According to rMGGAC, HfZrTaTe₂Se₄ [Cm] has a density of electronic states g(E) within roughly 0.4 eV on either side of the Fermi level of 0.378 states/eV per atom.